Simulation summary

* bixbyite In2O3, zinc–fluorine complex (Zn_In–F_i), charge -1, spin 1/2, on the In site with 6 O at a mean 2.18 Å, about C1 symmetry, nucleus: In with 6 O at 2.15 to 2.24 Å, 4.51 Å from the atom with the most spin: PBEsol on HSE06 geometries indium-115 quadrupole coupling constant eQV_zz/h -106 MHz, Voronoi spin population of the atom 0.002 electrons